Computed values

- Mg₂AgO₆Br (R3): r2SCAN meta-GGA (remark: doubtful: the cell's symmetry or starting geometry may have kept it from a lower structure) average nearest-neighbour interatomic distance 2.002 Å, Br-site bond length averaged over the 6 nearest neighbours 2.013 Å
- NiPdIn₂ (Pmm2), (001) plane strained biaxially by +1%, remaining dimensions unchanged: r2SCAN meta-GGA average nearest-neighbour interatomic distance 2.740 Å, shortest Ni–X distance (X in the first shell) 2.678 Å, maximum first-shell bond length around nickel 3.246 Å
- Sc4In2GaN7 (I4mm), +2.4% uniaxial strain along [001], other dimensions held: r2SCAN meta-GGA average nearest-neighbour interatomic distance 2.222 Å, shortest Ga–X distance (X in the first shell) 2.147 Å, maximum first-shell bond length around gallium 2.268 Å
- Y4AlS3 (I4/mmm), on the lattice of Y4InS3: r2SCAN meta-GGA average nearest-neighbour interatomic distance 2.841 Å, Al-site bond length averaged over the 6 nearest neighbours 2.879 Å
- Tl₃AsS₃ (R3m), (0001) plane strained biaxially by +1.6%, remaining dimensions unchanged: GGA-PBEsol average nearest-neighbour interatomic distance 2.591 Å, shortest As–X distance (X in the first shell) 2.272 Å, maximum first-shell bond length around arsenic 2.272 Å
- SnTiS₂Se₂ (P1̄), in the SnSiS₂Se₂ lattice: r2SCAN+D3(BJ) average nearest-neighbour interatomic distance 2.511 Å, Ti-site bond length averaged over the 6 nearest neighbours 2.490 Å
- In₂PbZrO₆ (R3), in the Sc₂PbZrO₆ lattice: r2SCAN meta-GGA average nearest-neighbour interatomic distance 2.112 Å, In-site bond length averaged over the 6 nearest neighbours 2.159 Å
- La₂CuO₄ (I4/mmm), in the Gd₂CuO₄ lattice: GGA-PBEsol average nearest-neighbour interatomic distance 2.134 Å, La-site bond length averaged over the 4 nearest neighbours 2.288 Å
- Al₃Ga₃S₆TeSe₂ (Cm), (001) plane strained biaxially by +3%, remaining dimensions unchanged: HSE06 hybrid DFT average nearest-neighbour interatomic distance 2.336 Å, shortest Te–X distance (X in the first shell) 2.529 Å, maximum first-shell bond length around tellurium 2.535 Å
- VSe (P6₃/mmc), (101̄0) plane strained biaxially by +2.4%, remaining dimensions unchanged: r2SCAN meta-GGA (remark: not the ground state) average nearest-neighbour interatomic distance 2.711 Å, shortest Se–X distance (X in the first shell) 2.711 Å, maximum first-shell bond length around selenium 2.730 Å
- Zr2W2N3 (C2/m), +1.6% uniaxial strain along [100], other dimensions held: r2SCAN meta-GGA average nearest-neighbour interatomic distance 2.182 Å, shortest W–X distance (X in the first shell) 2.130 Å, maximum first-shell bond length around tungsten 2.173 Å
- Hf₂TiS₄Se₂ (Cm), (001) plane strained biaxially by +1%, remaining dimensions unchanged: HSE06+D3 average nearest-neighbour interatomic distance 2.502 Å, shortest Ti–X distance (X in the first shell) 2.437 Å, maximum first-shell bond length around titanium 2.539 Å
- CrCo₄Rh₂Pd (P4̄m2), in the CrIr₄Rh₂Pd lattice: GGA-PBEsol (remark: doubtful) average nearest-neighbour interatomic distance 2.641 Å, Co-site bond length averaged over the 12 nearest neighbours 2.681 Å
- InSiO3 (P-31m), -3% uniaxial strain along [1-100], other dimensions held: HSE06 hybrid DFT average nearest-neighbour interatomic distance 1.746 Å, shortest In–X distance (X in the first shell) 2.129 Å, maximum first-shell bond length around indium 2.159 Å
- Hf₃Pt (Pm3̄n), in the Ti₃Pt lattice: r2SCAN meta-GGA average nearest-neighbour interatomic distance 2.588 Å, Hf-site bond length averaged over the 14 nearest neighbours 2.921 Å
- CuIn2Bi (R3m), +2.4% biaxial strain in the (0001) plane, other dimensions held: r2SCAN meta-GGA average nearest-neighbour interatomic distance 2.774 Å, shortest Bi–X distance (X in the first shell) 2.764 Å, maximum first-shell bond length around bismuth 3.280 Å
- Ti₂ScN (R3m), in the Ti₂InN lattice: r2SCAN meta-GGA average nearest-neighbour interatomic distance 2.312 Å, Sc-site bond length averaged over the 12 nearest neighbours 3.033 Å
- LiAlSe₂ (I4̄2d), -2.4% axial strain along [100] at fixed cross-section: HSE06 hybrid DFT average nearest-neighbour interatomic distance 2.417 Å, shortest Li–X distance (X in the first shell) 2.520 Å, maximum first-shell bond length around lithium 2.523 Å
- Ni₇Cu₂ (C2/m), in the Pd₇Cu₂ lattice: r2SCAN meta-GGA average nearest-neighbour interatomic distance 2.618 Å, Ni-site bond length averaged over the 12 nearest neighbours 2.707 Å
- Ag2VPO6 (C2/m), +2% biaxial strain in the (100) plane, other dimensions held: HSE06 hybrid DFT average nearest-neighbour interatomic distance 1.713 Å, shortest V–X distance (X in the first shell) 1.605 Å, maximum first-shell bond length around vanadium 1.675 Å
- ordered Sn₀.₅Ge₀.₂₅Si₀.₂₅O₂ (I4̄), in the Ti₂GeSiO₈ lattice: r2SCAN meta-GGA average nearest-neighbour interatomic distance 1.746 Å
- Zr₅W₃ (P4/mmm), in the Ta₅W₃ lattice: r2SCAN meta-GGA average nearest-neighbour interatomic distance 2.762 Å, d_avg (Zr site to first-shell neighbours) 2.992 Å
- ordered PtS₁.₆Se₀.₄ (P3̄m1), +3% axial strain along [11̄00] at fixed cross-section: HSE06+D3 average nearest-neighbour interatomic distance 2.403 Å, shortest Pt–X distance (X in the first shell) 2.385 Å, maximum first-shell bond length around platinum 2.488 Å
- K2PbSnGeS4 (Cm), on the lattice of K2PbSnGeSe4: r2SCAN meta-GGA average nearest-neighbour interatomic distance 2.708 Å, d_avg (S site to first-shell neighbours) 2.876 Å
- MnB4 (Immm), +3% shear strain between [001] and [100]: r2SCAN meta-GGA average nearest-neighbour interatomic distance 1.773 Å, shortest B–X distance (X in the first shell) 1.704 Å, maximum first-shell bond length around boron 2.207 Å
- FeC₆Ge₂N₆ (P3̄): rev-vdW-DF2 average nearest-neighbour interatomic distance 1.331 Å
- C₄H₁₂Br₄FeAs (F4̄3m), [001]–[110] shear strain: +1.5%: HSE06+D3 average nearest-neighbour interatomic distance 1.411 Å, shortest Br–X distance (X in the first shell) 2.343 Å, maximum first-shell bond length around bromine 2.346 Å
- TaPt6Sn (P4/mmm), -4.5% biaxial strain in the (001) plane, other dimensions held: r2SCAN meta-GGA average nearest-neighbour interatomic distance 2.696 Å, shortest Sn–X distance (X in the first shell) 2.696 Å, maximum first-shell bond length around tin 2.827 Å
- Li₂CaPH (Cmcm), in the Li₂SrPH lattice: r2SCAN meta-GGA average nearest-neighbour interatomic distance 2.216 Å, Ca-site bond length averaged over the 4 nearest neighbours 2.817 Å
- TiV3SSe7 (Pm), on the lattice of TiMo3SSe7: r2SCAN+D3(BJ) average nearest-neighbour interatomic distance 2.465 Å, V-site bond length averaged over the 6 nearest neighbours 2.479 Å
- LaY₂RhPd₂Al₃ (Amm2), +3% axial strain along [001] at fixed cross-section: r2SCAN meta-GGA average nearest-neighbour interatomic distance 2.769 Å, shortest La–X distance (X in the first shell) 3.015 Å, maximum first-shell bond length around lanthanum 3.430 Å
- TiMo₃Se₆Te₂ (Imm2), (010) plane strained biaxially by +2.25%, remaining dimensions unchanged: r2SCAN+D3(BJ) average nearest-neighbour interatomic distance 2.581 Å, shortest Ti–X distance (X in the first shell) 2.559 Å, maximum first-shell bond length around titanium 2.615 Å